Calculated properties

initially bare Cu(110), after adsorbing 8.4 N per nm², 0.72 nm² cell; r2SCAN+rVV10 (remark: a rebuilt layer, which a real surface needn't reach; from a provisional projection); bond-averaged N-Cu ICOHP for added N atoms with Cu coordination number 4: -3.46 eV; ⟨ICOBI⟩(N–Cu), added N, CN_Cu = 4: 0.45